HISS gives interstitial O in amorphous InGaZnO4 (cooled at 3 K/ps) (at a site where it rests at charge 0 as a peroxide ion, with O bonded to Ga at 2.06 Å, In at 2.37 Å, In at 2.44 Å, and O bonded to Ga at 1.86 Å, In at 2.44 Å) (remark: a learned potential made the glass; not checked against measurements, and a related check on crystals missed; a single hole may be bound too weakly; one site in one model; includes a lasting rearrangement of the glass) an effective correlation energy U of -0.92 eV.